Calculations on the (1 1 0) surface plane of PtCuAl in F-43m, no. 216 (thickness t = 4.1 Å) with vdW-DF-cx yield a density of states within about 0.2 eV of the Fermi level of 0.390 states/eV per atom. With r²SCAN, we obtain for the (1 1 0) surface plane of Ti$_3$Co$_5$Al$_2$ in P4/mmm, no. 123 (thickness t = 6.2 Å) (remark: doubtful) a density of states within about 0.2 eV of the Fermi level of 0.602 states/eV per atom, a spin polarisation near the Fermi level of -20.33 % and a largest spin moment on one atom of 1.374 μB.